Calculated properties

When the band of the symmetric C-H stretch of CH3 bonded to Ga (2 modes per cell) at the reacting site after the step Hf-O-H* + GaMe3 → Hf-O-GaMe2* + CH4 (earlier: HfCl4 binds at O-H and loses Cl as HCl, then H2O replaces the grafted group's Cl with OH, releasing HCl (three times)) on (101)-oriented alpha-cristobalite SiO$_{2}$ with 4.9 Q3 Si-OH surface sites per nm² (1.6 nm² per periodic cell) is calculated with rev-vdW-DF2 (remark: not checked against measurements; the product may have lower forms), the infrared intensity per cell for polarization perpendicular to the surface is 7.3 km/mol.
When the band of the scissor of NH2 bonded to Si (mixed with the scissor of NH2 bonded to Hf and Si; one mode per cell) at the reacting site after the step N-H* + N-HfCl3* → (N)2HfCl2* + HCl (earlier: HfCl4 binds at N-H and loses Cl as HCl) on (0001) surface of β-Si$_{3}$N$_{4}$ bearing 6.0 NH$_{2}$ and 6.0 NH per square nanometer (1.5 nm² per periodic cell) is calculated with r2SCAN+rVV10 (remark: not checked against measurements; the product may have lower forms), the infrared intensity per cell for polarization perpendicular to the surface is 2.7 km/mol.